DFT results

ordered Ga0.75Al0.25P (space group P-43m), Ta substitutional on Ga, an ordered alloy | DFT-HSE06 (remark: spin-orbit coupling matters here, and is left out; less sure for a partly filled d or f shell; a charge may not be stable) | (0/-1) level relative to the valence band maximum 2.22 eV | (0/-1) level's depth below the conduction band minimum 0.07 eV
θ-Al2O3 (space group C2/m), Si substitutional on Al complexed with a Mg substitutional on Al, in its lowest form at each charge | DD-r2SCAN (remark: not checked against measurements) | (+1/0) level relative to the valence band maximum 1.31 eV | dε(+1/0)/dP, referenced to the VBM -9 meV/GPa | d[E_C − ε(+1/0)]/dP 54 meV/GPa
zinc-blende InP, P-on-In antisite defect complexed with a Mg substitutional on In, in its lowest form at each charge | DFT-r2SCAN | (+1/0) level relative to the valence band maximum 0.91 eV | dε(+1/0)/dP, referenced to the VBM 24 meV/GPa | d[E_C − ε(+1/0)]/dP 62 meV/GPa
zinc-blende ZnS, Ti interstitial defect | r2SCAN with HSE06 band edges (remark: a lower state may be missing; less sure for a partly filled d or f shell; the host's gap may be too narrow) | (+2/+1) level relative to the valence band maximum 1.78 eV | (+2/+1) level's depth below the conduction band minimum 1.59 eV
an adatom of Al on the Se face on free-standing monolayer WSSe (Janus 2H) | rev-vdW-DF2 (remark: such values missed their lab check) | (+1/0) level relative to the valence band maximum 1.11 eV | (+1/0) level's depth below the conduction band minimum 0.63 eV | position of the +1/0 defect transition level relative to E_vac -4.53 eV | (0/-1) level relative to the valence band maximum 1.93 eV | (0/-1) level's depth below the conduction band minimum -0.19 eV | position of the 0/-1 defect transition level relative to E_vac -3.71 eV
HfZrO4 (space group Pc), vacancy of O next to a vacancy of O, on the O site with 2 Hf + 2 Zr neighbours at a mean 2.19 Å and the O site with 2 Hf + 2 Zr neighbours at a mean 2.19 Å, net spin 0 μB at charge 0 and 1 μB at charge -1, in a metastable form at charge 0 | HISS (remark: one charge is never the lowest (negative U); this method missed its lab check) | (0/-1) level relative to the valence band maximum 5.66 eV | (0/-1) level's depth below the conduction band minimum 0.83 eV
wurtzite GaN (space group P63mc), Zn on Ga's site next to a vacancy of N, net spin 0 μB at charge +2 and 1 μB at charge +1 | DD-r2SCAN (remark: one charge is never the lowest (negative U)) | (+2/+1) level relative to the valence band maximum 1.19 eV | (+2/+1) level's depth below the conduction band minimum 2.50 eV
zinc-blende CdTe, Tc substitutional on Cd, net spin 4 μB at charge +1 and 5 μB at charge 0 | DFT-r2SCAN (remark: the spin is unsure; this method missed its lab check) | (+1/0) level relative to the valence band maximum 0.18 eV | (+1/0) level's depth below the conduction band minimum 0.99 eV
m-HfO2, Ta substitutional on Hf complexed with a S substitutional on O, in its lowest form at each charge | DFT-HSE06 (remark: not checked against measurements) | (0/-1) level relative to the valence band maximum 4.89 eV | dε(0/-1)/dP, referenced to the VBM 13 meV/GPa | d[E_C − ε(0/-1)]/dP -12 meV/GPa
cristobalite-like GeSe2 (space group I-42d), Be substitutional on Ge | r2SCAN+rVV10 with HSE06 band edges + a polaron self-interaction correction (remark: a charge may not be stable) | (-1/-2) level relative to the valence band maximum 1.15 eV | (-1/-2) level's depth below the conduction band minimum 1.23 eV
C-type Y2O3, Mn interstitial defect | r2SCAN with HSE06 band edges (remark: a lower state may be missing; less sure for a partly filled d or f shell; a charge may not be stable; the carriers may be the host's own; the host's gap may be too narrow) | (-1/-2) level relative to the valence band maximum 5.65 eV | (-1/-2) level's depth below the conduction band minimum 0.00 eV
ferroelectric LiNbO3, Rh substitutional on Li | DFT-HSE06 (remark: less sure for a partly filled d or f shell; a charge may not be stable; the host's gap is unsure) | (+2/+1) level relative to the valence band maximum 3.81 eV | (+2/+1) level's depth below the conduction band minimum 1.32 eV | (+1/0) level relative to the valence band maximum 3.81 eV | (+1/0) level's depth below the conduction band minimum 1.32 eV